DFT results

DFT (PBEsol) run on Al,Ga-codoped polar orthorhombic (Pca2_1) ZrO2 with Al on 3.12% and Ga on 3.12% of the cation sites and compensating vacancies on 1.56% of the O sites, mechanically free, single Zr30AlGaO63 SQS, monodomain, long axis as 1, polarization as 3, sign of P taken from the fluorite reference (remark: not checked against measurements) finished: C11 = 306 GPa, C22 = 361 GPa, C33 = 368 GPa, C23 = 124 GPa, C13 = 96 GPa, C12 = 123 GPa
DFT (r2SCAN) run on interstitial H in amorphous InGaZnO4 (cooled at 3 K/ps), charge +1, as a hydroxyl whose O is bonded to Ga at 1.87 Å, Zn at 2.00 Å, with the next O 1.73 Å from H (remark: a learned potential made the glass; this method's wavenumbers just missed their lab check) finished: harmonic O–H stretch wavenumber = 3235 cm-1, r(O–H) = 0.989 Å, Bader charge on H = 0.61 e
PBE0-D3(BJ) run on gaseous SnCl3(SH) finished: interatomic distance between the central tin atom and the chlorine atom of the ligand = 2.303 Å, interatomic distance between the central tin atom and the sulfur atom of the ligand = 2.366 Å, IAO partial charge of the central Sn atom = 1.21 e, QTAIM charge on the central Sn = 1.95 e
HSE06+rVV10 on r2SCAN+rVV10 geometries run on one Ni atom on a free-standing octahedral (1T) ZrS2 monolayer missing one S atom from its upper face, where the adatom comes to rest from above, 2D periodic sheet model with 47 atoms finished: E_HOMO vs. vacuum level on the side with the atom = -5.71 eV, LUMO level, with the atom-side vacuum level as zero = -4.98 eV
ωB97M-V//r2SCAN+rVV10 run on β-Si3N4(0001) with 6.0 NH2 and 6.0 NH per nm², reaction N-SiCl3* + N2H4 → N-SiCl2(NHNH2)* + HCl (co-reactant's ligand exchange; following N-H* + SiCl4 → N-SiCl3* + HCl; the grafted Si is bonded to one NH of the surface), 1.50 nm² cell (remark: not checked against measurements; other bonds change too) finished: reaction energy from separated reactants to separated products = 0.28 eV, E(adsorbed products) − E(separated reactants), before desorption = -0.78 eV, energy of desorption of the gaseous product = 1.07 eV
one-shot HSE06 on r2SCAN+rVV10 orbitals and geometries run on a free-standing (10-10) film of 6 cation layers cut from wurtzite (P63mc) ZnO, in-plane lattice relaxed, with areas as cut, bare (remark: not checked against measurements; the k-mesh can miss a band edge) finished: E_vac − E_VBM averaged over both surfaces = 7.03 eV, E_vac − E_CBM averaged over both faces = 4.53 eV, theoretical band-gap energy (counting any surface states) = 2.50 eV
hybrid DFT (HSE06) run on Si dangling bond (backed by two Ge and one O) with Al in place of the Si near the interface of HfO2/SiO2 on Si0.75Ge0.25(001) strained to Si, lower Si0.75Ge0.25 (001) face against SiO2, interface 4, 0.4 Å into Si0.75Ge0.25 (remark: one site in one model; a hybrid's energy for a metal is a doubtful reference; not checked against measurements) finished: passivation reaction energy (negative if exothermic) exchanging atoms with fcc Al and Si (Fermi level at mid-gap of Si0.75Ge0.25) = -0.72 eV
r2SCAN+rVV10 on rescaled rev-vdW-DF2 geometries run on nitrogen interstitial in the subsurface region of Ir(111), N coverage 10.3 atoms/nm² (6 per cell), most weakly bound atom at its most stable site 2.15–4.3 Å below the surface, the rest staying adsorbed (remark: the same calculation in rev-vdW-DF2 missed its lab check on pure metals; reference state: metastable, as a structure with two adatoms bonded lies lower) finished: relative energy (on-surface nitrogen taken as zero) = 1.64 eV